## the gas-phase dissociation SiHFClI → SiHClI + F
B2GP-PLYP-D3(BJ)//ωB97X-D3(BJ) results
remark: not checked against measurements
D_0: 6.41 eV

## the reaction PhEt* → cyclo[C(CHCH3)CHCHCHCHCH]* + H* on Mo(110), PhEt: ethylbenzene
r2SCAN+rVV10//rev-vdW-DF2 results
remark: the same calculation in rev-vdW-DF2 missed its lab check
E$_{TS}$ − E$_{IS}$, with the adsorbed reactant as initial state: 0.17 eV
E$_{a}$,app (from the gas-phase reactant): -2.77 eV